Calculated properties

We ran GGA-PBE on trigonal TiTa2V6 (P-3m1) and found that its mass density is 8.78 g/cm^3, its E_hull (compound itself excluded from the hull) is 33 meV per atom, its atomisation energy per atom is 6.02 eV/atom and its electronic density of states at the Fermi level N(EF) is 2.02 per eV per atom.
We ran GGA-PBE on tetragonal KBCl4 (I-42m) and found that its mass density is 1.79 g/cm^3 and its atomisation energy per atom is 3.52 eV/atom.
When tetragonal Nb9Rh (P4/mmm) is calculated with GGA-PBE, the magnetization M is 0.0 μB/atom.
When tetragonal Ba2ZrTcO6 (I4/mcm) is calculated with r²SCAN, the magnetization M is 0.0 μB/atom.
When tetragonal BaAgSeF (P4/nmm) is calculated with HSE, the calculated minimum direct energy gap is 2.33 eV.
We ran r²SCAN on KCu2F7 (Immm) and found that its largest site-resolved magnetic moment is 1.12 μB, its saturation magnetization is 0.00 T and its energy gain of the FM state over the most stable alternative spin configuration is -192 meV per magnetic atom.
We ran HSE on Cs2KYF6 (Fm-3m) and found that its calculated minimum direct energy gap is 8.61 eV, its mass density is 3.91 g/cm^3 and its E_hull (compound itself excluded from the hull) is -16 meV per atom.
When hexagonal Pt2In3 (P6_3/mmc) is calculated with r²SCAN, the volume per atom is 21 Å³ per atom.
We ran r²SCAN on monoclinic Ba2CuPdO4 (C2/m) and found that its mass density is 6.24 g/cm^3 and its atomisation energy per atom is 4.74 eV/atom.
We ran r²SCAN on tetragonal PbCl2 (P4_2/mnm) and found that its mass density is 4.57 g/cm^3, its E_hull (compound itself excluded from the hull) is 44 meV per atom and its atomisation energy per atom is 3.16 eV/atom. Measurements on PbCl2 (Pnma) find a density of 5.872 g/cm³ (323 K) and a cohesive energy of 797.8 kJ/mol (298 K).
When monoclinic P3O5F3 (Cm) is calculated with r²SCAN+D4, the volume per atom is 15 Å³ per atom.
When monoclinic TlF2 (C2/c) is calculated with r²SCAN+rVV10, the E_form is -2.0 eV/atom.
When monoclinic AcNi2Sn2 (P2_1/m) (no spin) is calculated with r²SCAN, the shear modulus is 30.3 GPa and the Young's modulus is 82 GPa.
We ran r²SCAN+rVV10 on orthorhombic CaLaI4 (Imma) (no spin) and found that its volume per atom is 41 Å³ per atom.
We ran r²SCAN on Cs2Li4Te3 (I4/mmm) and found that its E_form is -1.2 eV/atom.
When monoclinic V5F12 (C2) is calculated with HSE, the Heyd–Scuseria–Ernzerhof (HSE06) energy gap Eg is 1.23 eV.